Computed values

formula, symmetry, system, theory, remark, diffusion activation energy at constant vacancy concentration [eV]
NiSi, Pnma, "Co migration by the vacancy mechanism, on Ni's site, paired with a vacancy of Ni, axes b < a < c", optB86b-vdW on r2SCAN geometries, the same calculation in r2SCAN missed its lab check, 2.51
cubic ZrN, "Fm-3m, No. 225", "vacancy-mediated Mo diffusion, substitutional on the Zr site, paired with V_Zr", optB86b-vdW on r2SCAN geometries, the same calculation in r2SCAN missed its lab check, 3.84
NiAl, Pm-3m, "In migration by the vacancy mechanism, on Al's site, paired with a vacancy of Al", PBEsol on r2SCAN geometries, the same calculation in r2SCAN missed its lab check; an upper bound, 1.80
cubic RuAl, "Pm-3m, No. 221", "vacancy-mediated Ag diffusion, substitutional on the Ru site, paired with V_Ru", RPBE on r2SCAN geometries, the same calculation in r2SCAN missed its lab check; an upper bound, 2.03
hexagonal NbN, "P-6m2, No. 187", "vacancy-mediated Al diffusion, substitutional on the N site, paired with V_N", r²SCAN, this method missed its lab check; an upper bound, 2.95
cubic Al3Sc, "Pm-3m, No. 221", "vacancy-mediated Cu diffusion, substitutional on the Al site, paired with V_Al", r²SCAN, this method missed its lab check, 1.22
CuAl2, I4/mcm, "Na migration by the vacancy mechanism, on Al's site, paired with a vacancy of Al", r²SCAN, this method missed its lab check; an upper bound, 0.55